* CF3COOH adsorbed on amorphous SiO2 with 4.1 F per nm², non-dissociative adsorption, θ = 0.69 nm⁻²: ωB97M-V//r2SCAN+rVV10 (remark: not checked against measurements; one small patch, and a learned potential made the glass; the surface is metastable, as it has a lower form) adsorption energy (negative if bound) -0.62 eV
* the gas-phase reaction Si(CH3)2(N(CH3)2)2 + B(OH)(OSiH3)2 → Si(CH3)2(N(CH3)2)(OB(OSiH3)2) + HN(CH3)2, second reactant: a molecular model of boron's hydroxyl; surface modeled: silica: transition-state theory with Eckart tunneling on r2SCAN-D4//ωB97X-D3(BJ) (remark: not checked against measurements; part of the path wasn't followed, so the barrier may be higher) common logarithm of the high-pressure limiting rate coefficient in cm³ molecule⁻¹ s⁻¹ at 100 °C -22.8, common logarithm of the high-pressure limiting rate coefficient in cm³ molecule⁻¹ s⁻¹ at 200 °C -21.5, common logarithm of the high-pressure limiting rate coefficient in cm³ molecule⁻¹ s⁻¹ at 300 °C -20.6, common logarithm of the high-pressure limiting rate coefficient in cm³ molecule⁻¹ s⁻¹ at 400 °C -20.0